compound & space group & system & theory & remark & result \\
\hline
monoclinic TiW & P21/m & (001) plane strained biaxially by +1.5%, remaining dimensions unchanged & LDA (VWN) & - & computed VBM–CBM gap 0.00 eV \\
B2 HfCo & Pm-3m & - & PBEsol & not the ground state; doubtful & G_VRH 47.83 GPa; modulus of elasticity (Hill average) 130.9 GPa; elastic modulus C12 138.7 GPa; largest on-site spin moment 0.443 Bohr magnetons; Voigt-Reuss-Hill Poisson ratio ν_VRH 0.368; longitudinal sound velocity v_l (polycrystalline) 4.176 km s⁻¹ \\
GeSiN2O & Cc & +1% biaxial strain in the (100) plane & PBE & - & computed E_g (direct) 3.529 eV \\
orthorhombic Zr4CN3 & Cmmm & ε_biax = -0.75% in the (001) plane & PBE & - & maximum first-shell N–neighbour separation r_max 2.322 Å; strain along the (001) plane normal 0.488 % \\